DFT results

crystal; system; functional; remark; result
a bilayer of PtSSe (S-Pt-Se from the bottom) in AbC CaB stacking; sites lettered from the bottom, anions in capitals; rev-vdW-DF2; "not checked against measurements; sensitive to the choice of valence shells"; "stacking energy relative to AbC AbC 134.36 meV per unit cell; vertical separation between the closest atomic planes of neighboring layers 3.642 Å"
a parallel bilayer of CdI2-type ZnCl2 in AbC BcA stacking; sites lettered from the bottom, anions in capitals; LDA; not checked against measurements; "stacking energy relative to AbC AbC 0.52 meV per unit cell; vertical separation between the closest atomic planes of neighboring layers 3.005 Å; rigid-layer shear (C) mode frequency 16.2 cm-1; layer-breathing mode (LBM) frequency for rigid layers 35.2 cm-1"
two-layer MgBr₂ in parallel orientation (bottom layer AbC, top layer BcA); anion positions in capital letters, lowest atomic plane first; HSE06-D3(BJ) on r²SCAN+rVV10 geometries; "not checked against measurements; sensitive to the layer spacing, which this method didn't relax"; stacking energy relative to AbC AbC 2.45 meV per unit cell